{"compound": "Langmuir–Hinshelwood step MoOCl₄* + B* → MoOCl₃* + BCl* on the (110) surface of Mo precovered with 23.2 B per nm²", "system": "1.12 nm² cell", "method": "RPBE//rev-vdW-DF2", "remark": "the barrier may be too high, as the path starts above the reactants' lowest state; DFT didn't follow the whole path", "reverse activation energy relative to the separately adsorbed products [eV]": 2.84}